DFT results

r2SCAN run on MnNiAl in I4mm finished: magnetisation μ₀M with spins free to rotate = 0.00 T, energy of the FM state above the lowest magnetic order (collinear or noncollinear) = 25 meV per magnetic atom
r2SCAN+U run on Ba5Ti8ReO23 in P1 finished: magnetisation μ₀M with spins free to rotate = 0.00 T, net magnetization per magnetic atom after relaxation of the spin directions = 0.00 μ_B
r2SCAN run on Na₉Li₄Fe₃Zr₃Ti₅O₂₇ in P3 finished: magnetisation μ₀M with spins free to rotate = 0.00 T, energy of the FM state above the lowest magnetic order (collinear or noncollinear) = 430 meV per magnetic atom
r2SCAN run on Mn₂CuAl in Fm-3m finished: magnetisation μ₀M with spins free to rotate = 1.01 T, energy of the FM state above the lowest magnetic order (collinear or noncollinear) = 90 meV per magnetic atom
r2SCAN+U run on NaMn₂ScO₄ in R-3m finished: magnetisation μ₀M with spins free to rotate = 0.00 T, net magnetization per magnetic atom after relaxation of the spin directions = 0.00 μ_B
r2SCAN+rVV10 run on K₄NaBi₁₁Fe₁₂O₃₈ in I-4m2 finished: magnetisation μ₀M with spins free to rotate = 0.00 T, energy of the FM state above the lowest magnetic order (collinear or noncollinear) = 229 meV per magnetic atom
LDA run on L12 Mn₃Ir finished: magnetisation μ₀M with spins free to rotate = 0.00 T, energy of the FM state above the lowest magnetic order (collinear or noncollinear) = 361 meV per magnetic atom
r2SCAN+U run on BaLaFe₃O₇ in Cmm2 finished: magnetisation μ₀M with spins free to rotate = 0.00 T, net magnetization per magnetic atom after relaxation of the spin directions = 0.00 μ_B
r2SCAN run on KBa₂SrCrTiRu₂O₁₂ in Cmme finished: magnetisation μ₀M with spins free to rotate = 0.09 T, net magnetization per magnetic atom after relaxation of the spin directions = 0.60 μ_B
r2SCAN+U run on FeF₃ in I4₁/amd finished: magnetisation μ₀M with spins free to rotate = 0.00 T, net magnetization per magnetic atom after relaxation of the spin directions = 0.00 μ_B
r2SCAN+U run on Na₄Mn₃SiO₇ in P3 finished: magnetisation μ₀M with spins free to rotate = 0.00 T, net magnetization per magnetic atom after relaxation of the spin directions = 0.00 μ_B
r2SCAN run on Mn₃Ni in P-4m2 finished: magnetisation μ₀M with spins free to rotate = 0.00 T, energy of the FM state above the lowest magnetic order (collinear or noncollinear) = 243 meV per magnetic atom
r2SCAN run on CaFe₂O₄ in R-3m finished: magnetisation μ₀M with spins free to rotate = 0.00 T, net magnetization per magnetic atom after relaxation of the spin directions = 0.00 μ_B
r2SCAN run on Fe₆ScGa₂Ir₃O₁₈ in P-31m finished: magnetisation μ₀M with spins free to rotate = 0.00 T, net magnetization per magnetic atom after relaxation of the spin directions = 0.00 μ_B
r2SCAN run on MnWN₂ in R3m finished: magnetisation μ₀M with spins free to rotate = 0.00 T, net magnetization per magnetic atom after relaxation of the spin directions = 0.00 μ_B
r2SCAN+U run on Fe₂O₃ in P-6m2 finished: magnetisation μ₀M with spins free to rotate = 0.00 T, net magnetization per magnetic atom after relaxation of the spin directions = 0.00 μ_B